Calculated properties

TiF4 adsorbed on bare TiN(100), coverage 0.86 per nm², intact / rev-vdW-DF2 / length of the shortest adsorbate-to-surface Ti-N bond 1.88 angstrom